HSE run on O vacancy near the SiO2/4H-SiC(11-20) interface, 0.6 Å from interface 2 in a-SiO2, coordinated by 1 C and 1 Si (remark: one site in one model; this method missed its lab check; includes rebonding) finished: vertical level above valence band of 4H-SiC (charge +1 to 0) = 2.18 eV, relaxation energy after the vertical transition (charge +1 to 0) = 1.08 eV, mass-weighted displacement ΔQ between the charge states (+1/0) = 10.4 amu^½ Å